K2ZnTe2 (space group Ibam); PET-OMat-S (machine-learned potential); mean atomic volume 36.9 Å^3/atom
TiNbC2 (space group R-3m, #166), Zr on the Ti site, 1 in every 7 substituted; DFT-PBEsol; density of states within about 0.4 eV of the Fermi energy 0.312 states/eV per atom
W2Mo (space group Fmmm, #69); DFT (LDA); density of states within about 0.2 eV of the Fermi energy 0.519 states/eV per atom; Fermi-surface average of v_F 7.591 10⁵ m/s
Pb2MgSeTe2 (space group I4mm, #107), (110) surface plane, 12.6 Å thick film; DFT-r2SCAN; surface energy σ 0.17 J m⁻²